clean platinum (111) surface, reaction MoO2Cl2 → MoO2Cl* + Cl* at a full inhibitor layer of butylphosphonic acid (bound by BuPO3H2 → PC4H10O3* + ½ H2; 4.8 per nm²), less one molecule per cell,, simulation cell cross-section 1.67 nm² by r²SCAN+rVV10 (remark: not checked against measurements; an unconfirmed saddle; the reference layer relaxed to a lower form) => energy of the transition state with respect to the separated reactants -1.06 eV, activation barrier from the adsorbed state 0.73 eV, ETS(inhibited) − ETS(uninhibited), each at its best site 0.54 eV
amorphous Al2O3 slab terminated by 7.2 F per nm², reaction F* + HfCl4 → Cl* + HfFCl3 at a full inhibitor layer of (dimethylamino)trimethylsilane (bound by SiMe3(NMe2) → SiMe3(NMe2)*; 0.9 per nm²), 1.11 nm² slab cell, gas phase at 10 Pa by transition-state theory on optB88-vdW//r²SCAN+rVV10 (remark: not checked against measurements; from a constrained structure, not a true saddle; one patch of a glass that a learned potential made; the slab has a lower form; with estimated vibrations) => Arrhenius activation energy of the reaction from the adsorbed state at 250 °C 0.71 eV, decadic logarithm of the rate coefficient in s⁻¹ for reaction out of the adsorbed state at 250 °C 6.3, log10 kr (reverse reaction, kr in s⁻¹) at 250 °C 6.6, log10 of the reactive sticking probability at 250 °C -0.1
non-crystalline HfO2 with 6.7 surface OH groups per square nanometer, HfCl4 adsorbed on a full inhibitor layer of FC6H4NH2 (bound by FC6H4NH2 + OH* → C6H5NF* + H2O; 3.3 per nm²), less one molecule per cell,, 1.19 nm² slab cell, gas phase at 10 Pa by transition-state theory on r²SCAN+rVV10 (remark: not checked against measurements; one patch of a glass that a learned potential made; with estimated vibrations) => base-10 logarithm of the equilibrium fractional coverage of the intact adsorbate at 250 °C, without reactions 0.0
pristine Si–Co–Si trilayer-terminated CoSi2(111), MoCl5 adsorbed, simulation cell cross-section 1.10 nm² by RPBE//r²SCAN+rVV10 (remark: not checked against measurements; a lower, reacted state exists) => adsorption energy for molecular (undissociated) adsorption, negative if favorable -0.80 eV